We ran PET-OMat-S (machine-learned potential) on a neutral vacancy on the arsenic sublattice (site 2 of 2) in orthorhombic Sn4As3S (Cmmm) (supercell size: 32 atoms, reference: pure elements) and found that its ΔEf is 0.47 eV.
We ran DFT (LDA) on hexagonal Bi2Si3O9 (P63/m) (remark: doubtful: it includes the strain energy of another functional's geometry) and found that its ΔHf is -2.63 eV atom⁻¹.
We ran DFT-PBEsol on a (10-10) film of Ba2LaAg6 (about 7 Å thick ({11-20} on the underlying hexagonal axes), with Hg for the outermost Ag) and found that its electron work function is 3.21 eV.
When Co substituting for Pt in RuPt2Al4 (R-3m) (1 in 8) is calculated with HISS, the electronic density of states near the Fermi level (within about 0.4 eV) is 0.271 states/eV per atom.